Formula	Space group	System	Functional	net spin moment [μB per atom]
rhombohedral FeScO3	R32, rhombohedral	on the lattice of FeGaO3	DFT-PBEsol	0.00
Sr2RhO2S2	Imm2	+1.5% uniaxial strain along [001], other dimensions held	DFT-PBE	0.12
trigonal V3S4Se2	P-3m1, trigonal	-	DFT-HSE06	0.36
K2MnF4	I4/mmm	+0.75% uniaxial strain along [110]	DFT-PBEsol	0.00
MnBr2	C2/m	+0.8% biaxial strain in the (001) plane	HSEsol	0.00
cubic MnFeNi6	Fm-3m, cubic	-0.75% biaxial strain in the (001) plane	DFT-PBEsol	1.21
monoclinic MnNiP2S6	C2, monoclinic	-	DFT-PBE	0.30
hexagonal MgMnRu3O8	P63mc, hexagonal	-	DFT-r2SCAN	0.00